* Ga3AlIn2N6 in P31m, (10-10) surface, 4.9 Å film: optB88-vdW conduction band minimum below the vacuum level 4.53 eV